{"compound": "As2Cd4S", "space_group": "P3m1, #156", "system": "-3% biaxial strain in the (0001) plane, other dimensions held", "method": "DFT (PBEsol)", "average distance from each atom to its closest neighbor [Å]": 2.483, "smallest first-neighbour distance of arsenic [Å]": 2.445, "distance from arsenic to the furthest atom in its first coordination sphere [Å]": 2.849}
{"compound": "Co3Cu3Ni4", "space_group": "P3m1, #156", "system": "-1% biaxial strain in the (0001) plane", "method": "EAM (force field)", "average volume per atom [Å³/atom]": 11.2}
{"compound": "GeSb2Se4", "system": "sheet, +1% uniaxial strain in its plane, at right angles to a shortest lattice vector", "method": "rev-vdW-DF2", "remark": "doubtful", "valence band maximum below the vacuum level [eV]": 5.06}
{"compound": "As2GaIn2Sb", "space_group": "P3m1, #156", "system": "+1.6% uniaxial strain along [0001]", "method": "SevenNet-0 (machine-learned potential)", "ΔE vs. the undeformed cell [meV/atom]": 1.256, "axial stress under uniaxial loading (tensile positive) [GPa]": 0.849}
{"compound": "Br3CsHg", "space_group": "Pm-3m, #221", "system": "-2% uniaxial strain along [111]", "method": "DFT (r2SCAN)", "ΔE vs. the undeformed cell [meV/atom]": 1.150, "axial stress under uniaxial loading (tensile positive) [GPa]": -0.508}
{"compound": "MgO2Sn", "space_group": "P4mm, #99", "system": "at 4 GPa", "method": "PBE+D3(BJ)", "theoretical Eg (direct) [eV]": 1.635}
{"compound": "AgMo4", "space_group": "Fmmm, #69", "system": "+3% uniaxial strain along [010]", "method": "EAM (force field)", "average volume per atom [Å³/atom]": 16.4}
{"compound": "CuZr", "space_group": "Cm", "method": "DFT (PBEsol)", "enthalpy of formation [eV atom⁻¹]": -0.14}